First-principles data

* C<sub>14</sub>H<sub>9</sub>F<sub>3</sub>N<sub>4</sub>O (P-1): r2SCAN+rVV10 N 2p PDOS per atom integrated over occupied states 3.1, occupied N 2p band centre relative to the VBM -5.15 eV, F 2p PDOS per atom integrated over occupied states 5.1, occupied F 2p band centre relative to the VBM -6.61 eV
* Ca<sub>2</sub>AgGe<sub>2</sub> (C2/m): r²SCAN Ag 4d PDOS per atom integrated over occupied states 9.8, barycentre of the filled part of the Ag 4d band referenced to the Fermi energy -5.18 eV, Ge 4s PDOS per atom integrated over occupied states 1.6, barycentre of the filled part of the Ge 4s band referenced to the Fermi energy -8.34 eV, Ge 4p PDOS per atom integrated over occupied states 3.7, barycentre of the filled part of the Ge 4p band referenced to the Fermi energy -2.17 eV
* La<sub>2</sub>MnCuAs<sub>2</sub>O<sub>2</sub> (P-4m2): r²SCAN Cu 3d PDOS per atom integrated over occupied states 9.7, barycentre of the filled part of the Cu 3d band referenced to the Fermi energy -2.94 eV, As 4s PDOS per atom integrated over occupied states 1.7, barycentre of the filled part of the As 4s band referenced to the Fermi energy -11.09 eV, As 4p PDOS per atom integrated over occupied states 4.1, barycentre of the filled part of the As 4p band referenced to the Fermi energy -2.91 eV
* Ca<sub>4</sub>SiP (I4<sub>1</sub>/amd): r²SCAN Si 3p PDOS per atom integrated over occupied states 4.5, barycentre of the filled part of the Si 3p band referenced to the Fermi energy -1.79 eV, P 3p PDOS per atom integrated over occupied states 4.9, barycentre of the filled part of the P 3p band referenced to the Fermi energy -3.14 eV
* Sr6SbAs2P (P21/c): r2SCAN+rVV10 Sb 5s PDOS per atom integrated over occupied states 1.8, occupied Sb 5s band centre relative to the VBM -7.66 eV, Sb 5p PDOS per atom integrated over occupied states 5.0, occupied Sb 5p band centre relative to the VBM -0.70 eV, As 4s PDOS per atom integrated over occupied states 1.8, occupied As 4s band centre relative to the VBM -8.85 eV
* KAgCrO4 (P21/m): r²SCAN K 3p PDOS per atom integrated over occupied states 6.0, occupied K 3p band centre relative to the VBM -11.94 eV, Ag 4d PDOS per atom integrated over occupied states 9.8, occupied Ag 4d band centre relative to the VBM -1.61 eV, Cr 3d PDOS per atom integrated over occupied states 3.9, occupied Cr 3d band centre relative to the VBM -4.41 eV
* InGa<sub>3</sub>Al (C2/m): r²SCAN Ga 4p PDOS per atom integrated over occupied states 1.9, barycentre of the filled part of the Ga 4p band referenced to the Fermi energy -3.82 eV, Al 3p PDOS per atom integrated over occupied states 2.0, barycentre of the filled part of the Al 3p band referenced to the Fermi energy -4.33 eV
* Ag2MnO2(PO4) (C2/m): r2SCAN+U O 2p PDOS per atom integrated over occupied states 5.0, barycentre of the filled part of the O 2p band referenced to the Fermi energy -3.92 eV
* ZrF<sub>4</sub>·3H<sub>2</sub>O (P2<sub>1</sub>/c): r2SCAN+rVV10 F 2p PDOS per atom integrated over occupied states 5.6, occupied F 2p band centre relative to the VBM -2.24 eV
* Pd<sub>5</sub>AuZn<sub>6</sub> (Cmmm): r²SCAN Pd 4d PDOS per atom integrated over occupied states 9.6, barycentre of the filled part of the Pd 4d band referenced to the Fermi energy -3.38 eV, Au 5d PDOS per atom integrated over occupied states 9.8, barycentre of the filled part of the Au 5d band referenced to the Fermi energy -5.41 eV, Zn 3d PDOS per atom integrated over occupied states 10, barycentre of the filled part of the Zn 3d band referenced to the Fermi energy -7.64 eV
* La<sub>2</sub>MnZn<sub>3</sub>Ge<sub>4</sub> (P-4m2): r²SCAN Zn 3d PDOS per atom integrated over occupied states 9.9, barycentre of the filled part of the Zn 3d band referenced to the Fermi energy -8.21 eV, Ge 4s PDOS per atom integrated over occupied states 1.5, barycentre of the filled part of the Ge 4s band referenced to the Fermi energy -9.08 eV, Ge 4p PDOS per atom integrated over occupied states 3.4, barycentre of the filled part of the Ge 4p band referenced to the Fermi energy -3.37 eV
* Pd6ZnAs (P4/mmm): r²SCAN Pd 4d PDOS per atom integrated over occupied states 9.3, barycentre of the filled part of the Pd 4d band referenced to the Fermi energy -2.69 eV, Zn 3d PDOS per atom integrated over occupied states 10, barycentre of the filled part of the Zn 3d band referenced to the Fermi energy -6.91 eV, As 4s PDOS per atom integrated over occupied states 1.8, barycentre of the filled part of the As 4s band referenced to the Fermi energy -11.10 eV
* Cs<sub>2</sub>LiScBr<sub>6</sub> (R-3m): r2SCAN+rVV10 Cs 5p PDOS per atom integrated over occupied states 6.0, occupied Cs 5p band centre relative to the VBM -6.54 eV, Sc 3d PDOS per atom integrated over occupied states 1.6, Br 4p PDOS per atom integrated over occupied states 5.6, occupied Br 4p band centre relative to the VBM -1.35 eV
* Ti<sub>8</sub>Ta (I4/mmm): r²SCAN Ti 3d PDOS per atom integrated over occupied states 2.9, barycentre of the filled part of the Ti 3d band referenced to the Fermi energy -1.25 eV, Ta 5d PDOS per atom integrated over occupied states 4.3, barycentre of the filled part of the Ta 5d band referenced to the Fermi energy -1.72 eV
* CsNiVBr<sub>6</sub> (C2): r2SCAN+U+rVV10 Br 4p PDOS per atom integrated over occupied states 5.5, occupied Br 4p band centre relative to the VBM -1.93 eV
* CaPbZn<sub>2</sub>F<sub>8</sub> (I-4): r²SCAN F 2p PDOS per atom integrated over occupied states 5.7, occupied F 2p band centre relative to the VBM -2.90 eV